DFT results

compound  symmetry  system  method  remark  calculated band gap [eV]
In3GaTe4  R-3m  (11-20) surface, 10.7 Å film  HISS  doubtful: the smearing may have much effect on the result  0.0
Hf₂Ti₂CrN₄  No. 8  -  PBEsol+DMFT  -  0.0
TaRu2RhAl2  P4mm  -  DFT-r2SCAN  -  0.0
MoCr  No. 227  (001)-oriented surface, thickness t = 12.0 Å  DFT-HSE06  doubtful  0.0
Hf₂Ti₂BiSb  No. 107  (100)-oriented surface, thickness t = 4.0 Å  DFT-HSE06  -  0.0
Lu2BiO2  -  (101) film, about 7 Å thick (on the ordered crystal's own axes)  DFT-HSE06  -  0.0
TaSn₃S₆Se₂  No. 6  atomically thin sheet, 1L  HSE06+D3(BJ)  -  0.0
Mg₄Pt₂GaGe  No. 187  (112̄0)-oriented surface, thickness t = 4.4 Å  DFT-HSE06  -  0.0